First-principles data

| formula | case | method | remark | result |
|---|---|---|---|---|
| the reaction Ru(C2H5)Cp(CO)2* → RuCp(CO)2* + C2H5* on Ru(0001) precovered with 1.3 (Cp) per nm² | 1.59 nm² cell | r2SCAN+rVV10//rev-vdW-DF2 | the same calculation in rev-vdW-DF2 missed its lab check on clean surfaces' barriers | activation barrier from the adsorbed reactant 0.40 eV; energy of the transition state relative to the gas-phase reactant -2.83 eV; energy of the transition state less that on the clean surface, both relative to the gas 0.08 eV |
| C2H6(ads) → 2 CH3(ads) on Mo(111) | - | rev-vdW-DF2 | this method missed its lab check | activation barrier from the adsorbed reactant 1.86 eV; energy of the transition state relative to the gas-phase reactant 1.56 eV |